Computed values

| crystal | system | theory | remark | result |
|---|---|---|---|---|
| a-Al2O3 with F (reconstructed) | recoil ejection of F from the surface, 1.11 nm² slab at 0 K, F launched at 9.44 eV along the outward normal from 1.58 Å below the top atom, 2 bonds to substrate Al, single run | r²SCAN molecular dynamics | a learned potential made the glass | spin moment inside the atomic spheres of the fluorine at 60.2 fs 0.48 μB |
| initially clean Al(100) with 0.8 F atoms added per nm² | recoil ejection of F from the surface, individual trajectory of fluorine recoiling perpendicularly outward from the very top of the slab, initial kinetic energy 5.873 eV, 2 F–Al bonds to the surface, 0 K, 1.27 nm² cell | r²SCAN molecular dynamics | the fragment may still share charge with the slab where its flight was stopped | spin moment inside the atomic spheres of the fluorine at 7.15 fs 0.00 μB; spin moment inside the atomic spheres of the fluorine at 15.15 fs 0.00 μB; spin moment inside the atomic spheres of the fluorine at 22.84 fs 0.00 μB; spin moment inside the atomic spheres of the fluorine at 33.65 fs 0.00 μB; spin moment inside the atomic spheres of the fluorine at 46.44 fs 0.28 μB; spin moment inside the atomic spheres of the fluorine at 58.4 fs 0.36 μB |
| hydroxylated monoclinic HfO2(001), with 7.6 bridging OH per nm², then modified (OH replaced by F: 0.9 per nm²) | recoil ejection of F from the surface, 1.06 nm² slab at 0 K, F launched at 9.518 eV along the outward normal from 0.60 Å below the top atom, 2 bonds to substrate Hf, single run | r²SCAN molecular dynamics | the fragment may still share charge with the slab where its flight was stopped | spin moment inside the atomic spheres of the fluorine at 5.58 fs 0.00 μB; spin moment inside the atomic spheres of the fluorine at 11.61 fs 0.00 μB; spin moment inside the atomic spheres of the fluorine at 17.13 fs 0.00 μB; spin moment inside the atomic spheres of the fluorine at 24.39 fs 0.00 μB; spin moment inside the atomic spheres of the fluorine at 32.31 fs 0.00 μB; spin moment inside the atomic spheres of the fluorine at 39.35 fs 0.00 μB |